Calculated properties

crystal	system	method	remark	result
antipolar Pbca phase of Hf0.5Zr0.5O2 with Ca substituted on 6.25% of the cation sites and 3.12% of the O sites vacant for charge compensation	coherent with the (001) plane of the polar phase at 0% biaxial strain, in its own most stable orientation, one SQS supercell (Hf15Zr15Ca2O62)	DFT-PBEsol	not checked against measurements	ΔE relative to the polar Pca2_1 film -13.5 meV per formula unit
the gas-phase silylation SiH2I2 + SiH2Cl2 → SiHCl2SiHI2 + H2	-	ωB97X-D3(BJ)	-	Si-Si distance (new bond in the first product) 2.31 Å; Si-Si Mayer bond order (new bond in the first product) 0.91; Hirshfeld partial charge on Si at the reaction center of the first product 0.15 e; d(H–H) of the new bond in the second product 0.76 Å; bond order (Mayer) of the H-H bond created in the second product 1.00
reaction MoO2(acac)2* → MoO2(CH3C(O)CHC(CH2)O)(acac)* + H* on Mo(321) precovered with 5.4 CH3 per nm²	1.67 nm² cell, acac: acetylacetonate	RPBE//rev-vdW-DF2	a stray imaginary mode, so a lower structure may lie near; the layer rearranges into a higher form than its reference, and a lower one may exist; the search may have missed a lower arrangement of the layer; the clean surface was searched harder than the layer; it binds differently on the clean surface	change in apparent activation energy relative to the clean surface, both measured from the gas phase 3.77 eV
gallium monophosphide	Zr substituting for Ga, spin-polarized, total moment 0 μB at charge state +1 and 1 μB at charge state 0	DFT-r2SCAN	from an extrapolated curve; such barriers missed their lab check, and real ones can be far lower	classical electron-capture energy barrier from the crossing of the configuration-coordinate curves, initial charge +1 1.24 eV